Within TASK, BaSrCa2O2Se2 (space group P3m1, trigonal) is found to have a mean electron effective mass of 0.44 electron masses.

MgHgZnSe3 (space group P3m1, trigonal) ((11-20)-plane biaxial strain: -2%) was studied in HSE06 hybrid DFT, where its lowest optical phonon at the zone centre (negative if imaginary) equals 29.48 cm⁻¹.